Calculations on a complex of W on the Hf site and an O monovacancy (W_Hf–V_O) in m-HfO2 (charge 0, spin 1, on the O site with 4 Hf at a mean 2.20 Å, about C1 symmetry, nucleus: W with 6 O at 2.06 to 2.19 Å, part of the defect and with the most spin) with DD-PBE0 on HSE06 geometries yield a Voronoi spin population of the atom of 1.590 electrons.
Calculations on a complex of Be on the Si site and Sc on the Si site (Be_Si–Sc_Si) in 4H-SiC (4H polytype, charge 0, spin 1/2, on the quasi-cubic site of Si and the quasi-cubic site of Si, about C1 symmetry, nucleus: Si with 3 C at 1.81 to 1.83 Å, 2.93 Å from the atom with the most spin) with r²SCAN on HSE06 geometries yield a Voronoi spin population of the atom of 0.055 electrons.